Calculated properties

| compound | symmetry | case | functional | remark | result |
|---|---|---|---|---|---|
| the aqueous cleavage of the Ge-Si bond of GeH2(SiH3)-SiH3 (a cluster model of SiGe) by water (helped by F⁻) | - | 3 further explicit waters, etchant at 1 mol/L, direct path with no adduct | r2SCAN-D4/SMD//B3LYP-D4 | this method missed its lab check; in ωB97M-V/SMD it lies below a neighboring minimum, so is no barrier from that side | Gibbs free energy change from the isolated reactants to the second transition state (involving 2 H transfers) at 25 °C 152.2 kJ/mol |
| bcc Mo(110) / D022 Al3Hf(112) junction | - | lowest layer listed first, 12 and 3 surface cells matched, strain within 0.8%, close-packed rows parallel | DFT (r2SCAN) | this method missed its lab check; an idealized interface | work of adhesion between bottom Mo and top Al3Hf 4.13 J m-2 |
| gas-phase reaction Si3H8 → Si(SiH3)2 + H2 | - | - | ωB97M(2)//PBE0-D3(BJ) | the same calculation in ωB97M-V missed its lab check; the saddle lies below the separated products | one-step activation enthalpy at 298 K 201.9 kJ/mol |
| MoPt | Pmma | (011) top surface, current along [100], single crystal with fully diffuse surfaces | r2SCAN + a Boltzmann size-effect model | not checked against measurements; its bulk resistivity comes from a calculation that missed its lab check | 295 K resistivity of a 5 nm-thick film 22.0 μΩ-cm; 295 K resistivity of a 10 nm-thick film 19.0 μΩ-cm; 295 K resistivity of a 20 nm-thick film 17.5 μΩ-cm |
| IrSb | P63/mmc | r2SCAN structure | r2SCAN + Boltzmann transport with a constant mean free path | this method missed its lab check; the lattice has imaginary phonons at 295 K in one or more functionals; a component's sign depends on the scattering that is assumed; the bands' parts of the mean Hall coefficient nearly cancel, so unequal scattering could change even its sign | ordinary RH at 295 K (H ∥ a, low-field limit, negative if electron-like) -0.366 ×10⁻¹⁰ m³/C; ordinary Hall resistivity per unit field ρH/B at 295 K for weak B along c (negative for electron-like conduction) 0.996 ×10⁻¹⁰ m³/C; directional mean of the ordinary Hall coefficient for ωcτ ≪ 1 at 295 K (RH < 0 for electrons) 0.088 ×10⁻¹⁰ m³/C |
| SiO2 on relaxed Si0.5Ge0.5(001) | - | Ge dangling bond (backed by two Si and one Ge) (charge -1; 0.3 Å into the Si0.5Ge0.5 from the interface; nearest its centre are Ge at 0.0 Å, Si at 2.4 Å and Si at 2.5 Å) in a stack | PBEsol on HSE06 geometries | atoms' shifts narrowly missed their lab check; one small model of the interface; the alloy is an ordered stand-in | initial-state shift in the 2p binding energy of one germanium atom caused by the defect centered 0.0 Å away -1.21 eV; initial-state shift in the 2p binding energy of one silicon atom caused by the defect centered 2.4 Å away -0.69 eV; initial-state shift in the 2p binding energy of one silicon atom caused by the defect centered 2.5 Å away -0.58 eV; initial-state shift in the 2p binding energy of one germanium atom caused by the defect centered 2.5 Å away -0.54 eV; initial-state shift in the 1s binding energy of one oxygen atom caused by the defect centered 3.2 Å away -0.35 eV; initial-state shift in the 1s binding energy of one oxygen atom caused by the defect centered 3.3 Å away -0.53 eV |
| 4H-SiC | #186 | N–O defect pair (N_{i}–O_{i}), 4H polytype, charge +2, spin 1/2, about Cs symmetry, nucleus: Si with 4 C at 1.85 to 1.90 Å, 2.77 Å from the atom with the most spin, mean of 2 alike | DD-PBE0 on HSE06 geometries | - | Voronoi atomic spin population ρ 0.036 electrons |
| polar Pca2₁ Hf0.5Zr0.5O2 with cation-site fractions of 12.5% Gd and 12.5% Nb | - | stress-free, one Hf12Zr12Gd4Nb4O64 SQS, monodomain, 1 = long axis, 3 = polarization direction with fluorite as the nonpolar reference | DFT (r2SCAN) | not checked against measurements | elastic stiffness coefficient c11 (Voigt notation) 278 GPa; elastic stiffness coefficient c22 (Voigt notation) 359 GPa; elastic stiffness coefficient c33 (Voigt notation) 351 GPa; elastic stiffness coefficient c23 (Voigt notation) 113 GPa; elastic stiffness coefficient c13 (Voigt notation) 76 GPa; elastic stiffness coefficient c12 (Voigt notation) 102 GPa |
| HfZrO4 | Pc | Ge on Hf's site, polar orthorhombic phase, Hf and Zr in alternate (001) planes, charge -1, spin 1/2, about C1 symmetry, nucleus: Zr with 7 O at 2.06 to 2.29 Å, 3.45 Å from the atom with the most spin | DD-PBE0 on HSE06 geometries | this charge is never the stable one | Voronoi atomic spin population ρ 0.004 electrons |
| the reaction Al(CH3)* + H* → Al* + CH4* on Rh(211) | - | - | rev-vdW-DF2 | - | dTS(Al-C), breaking bond 2.14 Å; r(C···H) of the newly forming bond in the transition structure 1.52 Å; rigid-slab imaginary frequency at the first-order saddle point, given as a positive number 1109 cm-1; Q_ads^TS (Bader, net) 1.50 e; ZPE correction to Ea,fwd -0.03 eV |
| V_O defect in amorphous In-Ga-Zn oxide, In/Ga/Zn = 3/1/2 | - | - | DFT (r2SCAN) | a learned potential made the glass; not checked against measurements | standard deviation over samples of the long-range migration barrier from the deepest site, charge +2 0.15 eV |
| gas-phase dissociation CF3CF=CH2⁺ → CF3CFCH + H⁺ | - | parent molecule: 2,3,3,3-tetrafluoropropene | ωB97M-V//ωB97X-D3(BJ) | not checked against measurements | dissociation energy (T = 0 K) 7.76 eV |